DFT results

| Crystal | Theory | Remark | Result |
|---|---|---|---|
| I4/mcm Ta2B(101) on Pnma Tl2BeF4(001) | r2SCAN+rVV10 | this method failed a lab check: work of separation | ideal work of separation (W_sep) 1.58 J/m^2 |
| orthorhombic AlGaN2(010) [wurtzite (10-10)] with a rhombohedral MoB2(10-14) overlayer | r2SCAN+rVV10 | this method failed a lab check: work of separation | ideal work of separation (W_sep) 2.33 J/m^2 |
| orthorhombic BeSiN2(010) with a hexagonal GaN(10-10) overlayer | r2SCAN+rVV10 | - | ideal work of separation (W_sep) 2.48 J/m^2; shortest film–substrate distance 1.81 Å; interfacial dipole energy -0.486 eV |
| P63cm YInO3(10-10) on P42/mnm TiO2(110) | r2SCAN+rVV10 | - | ideal work of separation (W_sep) 1.43 J/m^2; shortest film–substrate distance 1.77 Å; interfacial dipole energy -1.64 eV |
| monoclinic CoGe(001) with a tetragonal WSi2(110) overlayer | r2SCAN+rVV10 | - | ideal work of separation (W_sep) 3.77 J/m^2; shortest film–substrate distance 2.13 Å; work function difference (WSi2 minus CoGe) 0.138 eV |
| cubic GaAs(110) with a cubic Mg2Sn(110) overlayer | r2SCAN+rVV10 | - | ideal work of separation (W_sep) 0.859 J/m^2; shortest film–substrate distance 2.60 Å; interfacial dipole energy -0.806 eV |
| Fm-3m HfN(100) on Pnma Co2Si(100) | r2SCAN+rVV10 | - | ideal work of separation (W_sep) 4.45 J/m^2; shortest film–substrate distance 1.90 Å; work function difference (HfN minus Co2Si) -1.90 eV |
| lithium niobate-structured LiNbO3(11−20) covered by Ir(001) | r2SCAN+rVV10 | this method failed a lab check: a work of adhesion's change between two substrates | separation work 1.62 J/m^2; Wad (capped at 2γ_metal) 1.62 J/m^2; contact angle 123 ° |
| tetragonal Ca3BN3(110) with a hexagonal AlN(10-10) overlayer, coincidence cell 2 | r2SCAN+rVV10 | - | ideal work of separation (W_sep) 1.42 J/m^2; shortest film–substrate distance 2.07 Å; interfacial dipole energy 1.65 eV |
| R-3m TlSbTe2(0001) on I-42m Cu2CdSnTe4(101) | r2SCAN+rVV10 | - | ideal work of separation (W_sep) 0.535 J/m^2; shortest film–substrate distance 3.06 Å; interfacial dipole energy -0.979 eV |
| rhombohedral KTbS2(0001) with a fcc Ni(111) overlayer | r2SCAN+rVV10 | this method failed a lab check: work of separation | ideal work of separation (W_sep) 0.415 J/m^2 |
| Fm-3m PbS(100) on P-4m2 InGaP2(100) [zincblende (110)] | r2SCAN+rVV10 | - | ideal work of separation (W_sep) 0.467 J/m^2; shortest film–substrate distance 2.12 Å; interfacial dipole energy -1.19 eV |
| P4mm BaTiO3(110) on P-421m BaSe3(100) | r2SCAN+rVV10 | - | ideal work of separation (W_sep) 0.906 J/m^2; shortest film–substrate distance 2.64 Å; interfacial dipole energy -0.857 eV |
| tetragonal Bi2O2Te(103) with a bcc Cs(110) overlayer | r2SCAN+rVV10 | this method failed a lab check: work of separation | ideal work of separation (W_sep) 0.792 J/m^2 |
| Pm-3m CsBr(110) on P-3m1 HfS2(0001) | r2SCAN+rVV10 | - | ideal work of separation (W_sep) 0.230 J/m^2; shortest film–substrate distance 3.40 Å; interfacial dipole energy -0.275 eV |
| tetragonal Nb5Te4(110) with an AlB2-type ThNi2(10-10) overlayer, coincidence cell 3 | r2SCAN+rVV10 | - | ideal work of separation (W_sep) 2.08 J/m^2; shortest film–substrate distance 2.39 Å; work function difference (ThNi2 minus Nb5Te4) 0.737 eV |
| cubic LaRu2(111) with a MAX-phase Zr2InN(0001) overlayer | r2SCAN+rVV10 | - | ideal work of separation (W_sep) 3.38 J/m^2; shortest film–substrate distance 2.63 Å; work function difference (Zr2InN minus LaRu2) 2.61 eV |
| rhombohedral Ga2O3(01-12) with an orthorhombic SrCaGe(001) overlayer, coincidence cell 2 | r2SCAN+rVV10 | - | ideal work of separation (W_sep) 1.37 J/m^2; shortest film–substrate distance 2.32 Å; interfacial dipole energy -0.708 eV |
| monoclinic Al2O3(100) with a cubic AlAs(110) overlayer, coincidence cell 2 | r2SCAN+rVV10 | - | ideal work of separation (W_sep) 0.306 J/m^2; shortest film–substrate distance 1.91 Å; interfacial dipole energy 1.08 eV |
| R-3m LiPb(01-12) on Fm-3m Pb(110) | r2SCAN+rVV10 | - | ideal work of separation (W_sep) 0.899 J/m^2; shortest film–substrate distance 3.08 Å; work function difference (LiPb minus Pb) -0.0503 eV |
| α-Ti2Se(100) with a bcc Li(110) overlayer | r2SCAN+rVV10 | - | ideal work of separation (W_sep) 1.64 J/m^2; shortest film–substrate distance 2.54 Å; work function difference (Li minus Ti2Se) -0.531 eV |
| tetragonal CuInS2(101) with a rhombohedral NaRhO2(0001) overlayer | r2SCAN+rVV10 | - | ideal work of separation (W_sep) 0.771 J/m^2; shortest film–substrate distance 2.71 Å; interfacial dipole energy -3.40 eV |
| hexagonal SrAg5(0001) with a fcc Pt(111) overlayer, coincidence cell 3 | r2SCAN+rVV10 | - | ideal work of separation (W_sep) 3.16 J/m^2; shortest film–substrate distance 2.63 Å; work function difference (Pt minus SrAg5) 2.21 eV |
| trigonal BaMg2Sb2(0001) with a cubic LaS(100) overlayer | r2SCAN+rVV10 | this method failed a lab check: work of separation | ideal work of separation (W_sep) 0.976 J/m^2 |